{"formula": "low-density amorphous InGaZnO4 (5.53 g/cm³)", "case": "Ga atom (bonded to 5 O; 2.97 Å from the defect) at an O vacancy holding one H (charge -1; as H on metal; the missing O was bonded to 3 In and 1 Ga; nearest metals Ga at 1.9 Å, In at 2.6 Å, In at 2.7 Å, In at 3.1 Å and Ga at 3.2 Å)", "xc": "r2SCAN", "remark": "not checked against measurements; a learned potential made the glass; metals trap two of the electrons, and in HSE06 such forms are almost never as stable as charge +1; includes a lasting rearrangement of the glass; without the cell's charged background, about 0.2 eV higher per unit of positive charge; with the core hole its sign may differ", "initial-state contribution to the Ga 1s binding energy shift from the average over Ga atoms in the defect-free film [eV]": 0.01, "defect-induced initial-state shift in the Ga 1s binding energy of the same atom [eV]": -0.19}